S hopping between interstitial positions in gold dialuminide (space group Fm$\bar{3}$m) (S on an Au site with the Au atom pushed out at rest, highest saddle for 3D diffusion, S coordinated by 2 Al and 2 Au, host Al displaced from lattice sites) was studied in DFT (r2SCAN), where its minimum S-Al distance equals 2.19 Å, its minimum S-Au distance equals 2.35 Å, its S offset from the closest perfect-lattice Al position (a vacancy) equals 1.53 Å and its S jump distance equals 2.00 Å.